Calculations on orthorhombic Fe6Co5Ni (Cmmm) with PET-OMat-S (machine-learned potential) yield a bulk modulus of 171 GPa.